First-principles data

Compound, Symmetry, Case, Method, Electron work function [eV]
Mg4Pd5Au(1 1 0) slab, P4/mmm, film thickness 9.1 Å, r²SCAN, 4.20
WB2(11-20) slab, R-3m, film thickness 7.5 Å, r2SCAN+SOC, 4.93
LaYAsSb(11-20) slab, R3m, film thickness 10.8 Å, vdW-DF-cx, 3.80
MoRh3Zn2(1 0 1) slab, P4/mmm, film thickness 10.9 Å, PBEsol, 4.37